Calculated properties

1. W4MnB4 [Immm]: r²SCAN net magnetization 0.00 μB per atom
2. inverse perovskite Lu3InN: r²SCAN calculated density 10.75 g/cm³, energy above the convex hull of competing phases -67 meV/atom, cohesion energy 5.18 eV/atom, total density of states (TDOS) at EF 0.37 per eV per atom
3. As2TeS2 (001) [Cc, monoclinic]: r²SCAN+rVV10 E_surf 0.22 J m⁻²
4. Zr2Ta2Mn3 [I4/mmm]: r²SCAN bulk modulus B 127 GPa